DFT results

Fe$_4$CoNi$_3$ (P4mm, #99), (100)-plane biaxial strain: +2.4% | PET-OMat-S (machine-learned potential) | volume: 11.6 Å³ per atom